MoO₄Ta (space group No. 65), (100)-oriented surface, t_film = 3.5 Å
functional: r²SCAN
work function: 6.20 eV

AuSiSr (space group No. 164), Ba at the Sr position, 1/18 substitution
functional: PBEsol
density of states within about 0.4 eV of the Fermi level: 0.633 states/eV per atom